α-AlF3(01-12) at its fivefold site, reaction Al(SCH3)* + F* + CH3SH(g) → Al(SCH3)2* + HF(g) at a top Al atom (originally bonded to 5 F), 1.92 nm² cell by RPBE//r2SCAN+rVV10 (remark: not checked against measurements; a state may be metastable) → energy of reaction for ligand uptake 1.59 eV
amorphous-phase HfO₂, θ(F) = 6.7 nm⁻², reaction Hf* + F* + Hacac(g) → Hf(acac)* + HF(g) at a top Hf atom (originally bonded to 5 F and 1 O), in-plane supercell area: 1.19 nm2 by ωB97M-V//r2SCAN+rVV10 (remark: not checked against measurements; a state may be metastable; one patch of a glass that a learned potential made; the surface is metastable, as it has a lower form) → energy of reaction for ligand uptake -0.57 eV
fluorinated monoclinic ZrO2(-111), with 18.0 F per nm², reaction Zr(C2H5)* + F* + Zn(C2H5)2(g) → Zr(C2H5)2* + ZnF(C2H5)(g) at a top Zr atom (originally bonded to already come out onto the surface, 6.4 Å from its site, and has 6 F), in a rebuilt form of the surface, 1.33 nm² cell by HSE06-D3(BJ)//r2SCAN+rVV10 (remark: not checked against measurements; includes a rearrangement of the surface; the surface has many rebuilt forms, and lower ones may exist; the surface is metastable, as it has a lower form) → energy of reaction for ligand uptake 1.14 eV
bare β-Ga2O3(010), reaction Ga* + Hacnac(g) → Ga(acnac)* + H* (on O) (acnac = 4-iminopent-2-en-2-olate) at a top Ga atom (originally bonded to 3 O), 1.37 nm² cell by rev-vdW-DF2//r2SCAN+rVV10 (remark: not checked against measurements; the surface is metastable, as it has a lower form) → energy of reaction for ligand uptake -2.83 eV
GaF3(01-12) at its fivefold site, reaction GaCl* + F* + SiCl4(g) → GaCl2* + SiFCl3(g) at a top Ga atom (originally bonded to 5 F), 2.01 nm² cell by RPBE//r2SCAN+rVV10 (remark: not checked against measurements; a state may be metastable) → energy of reaction for ligand uptake 0.01 eV
fluorinated α-Al₂O₃(0001), θ(F) = 15.3 nm⁻², reaction Al* + F* + HCOOH(g) → Al(HCOO)* + HF(g) at a top Al atom (originally bonded to 3 O and 3 F), in-plane supercell area: 1.37 nm2 by rev-vdW-DF2//r2SCAN+rVV10 (remark: not checked against measurements) → energy of reaction for ligand uptake 0.61 eV
SnF₄(001), reaction Sn(acac)2* + F* + Hacac(g) → Sn(acac)3* + HF(g) at a top Sn atom (originally bonded to 6 F), in-plane supercell area: 1.65 nm2 by r2SCAN+rVV10 (remark: not checked against measurements; a state may be metastable; crowded by its periodic images) → energy of reaction for ligand uptake 0.64 eV
ZrF₄(-111) in the β phase, reaction Zr* + TMEDA(g) → Zr(TMEDA)* (TMEDA = tetramethylethylenediamine) at a top Zr atom (originally bonded to 6 F), in-plane supercell area: 1.80 nm2 by RPBE//r2SCAN+rVV10 (remark: not checked against measurements) → energy of reaction for ligand uptake 0.20 eV
HfF4(100), reaction Hf(SCH3)2* + F* + CH3SH(g) → Hf(SCH3)3* + HF(g) at a top Hf atom (originally bonded to 6 F), 1.52 nm² cell by rev-vdW-DF2//r2SCAN+rVV10 (remark: not checked against measurements; a state may be metastable) → energy of reaction for ligand uptake 0.89 eV
fluorinated (10-10) facet of wurtzite-phase ZnO carrying 11.9 F per square nanometre, reaction Zn* + F* + Htfac(g) → Zn(tfac)* + HF(g) (tfac = trifluoroacetylacetonate) at a top Zn atom (originally bonded to 4 F and 1 O), in-plane supercell area: 1.34 nm2 by ωB97M-V//r2SCAN+rVV10 (remark: not checked against measurements; the surface is metastable, as it has a lower form) → energy of reaction for ligand uptake -0.54 eV
fluorinated (111) surface of cubic bixbyite In₂O₃, 3.4 F atoms/nm², reaction In* + F* + Ga(NMe2)3(g) → In(NMe2)* + GaF(NMe2)2(g) at a top In atom (originally bonded to 3 O and 3 F), in-plane supercell area: 1.78 nm2 by rev-vdW-DF2//r2SCAN+rVV10 (remark: not checked against measurements) → energy of reaction for ligand uptake 0.02 eV
fluorinated anatase TiO₂ (101) slab with 10.3 F atoms per square nanometre, reaction TiCl3* + F* + SiCl4(g) → TiCl4* + SiFCl3(g) at a top Ti atom (originally bonded to 4 O and 2 F), in-plane supercell area: 1.16 nm2 by RPBE//r2SCAN+rVV10 (remark: not checked against measurements; a state may be metastable) → energy of reaction for ligand uptake -0.06 eV
ZrF₄(100) in the β phase, reaction Zr(CH3)* + F* + Al(CH3)3(g) → Zr(CH3)2* + AlF(CH3)2(g) at a top Zr atom (originally bonded to 6 F), in-plane supercell area: 1.54 nm2 by HSE06-D3(BJ)//r2SCAN+rVV10 (remark: not checked against measurements) → energy of reaction for ligand uptake 0.44 eV
α-cristobalite SiO₂(101) at a surface fluorine density of 4.9 nm⁻², reaction Si* + F* + Htfac(g) → Si(tfac)* + HF(g) (tfac = trifluoroacetylacetonate) at a top Si atom (originally bonded to 3 O and 1 F), in-plane supercell area: 1.63 nm2 by HSE06-D3(BJ)//r2SCAN+rVV10 (remark: not checked against measurements) → energy of reaction for ligand uptake 0.61 eV
InF3(01-12), reaction InH* + F* + H2(g) → InH2* + HF(g) at a top In atom (originally bonded to 6 F), 1.17 nm² cell by ωB97M-V//r2SCAN+rVV10 (remark: not checked against measurements; a state may be metastable) → energy of reaction for ligand uptake 0.82 eV
CoCl2(10-14), reaction Co(HCOO)* + Cl* + HCOOH(g) → Co(HCOO)2* + HCl(g) at a top Co atom (originally bonded to 5 Cl), 1.49 nm² cell by ωB97M-V//r2SCAN+rVV10 (remark: not checked against measurements) → energy of reaction for ligand uptake 0.28 eV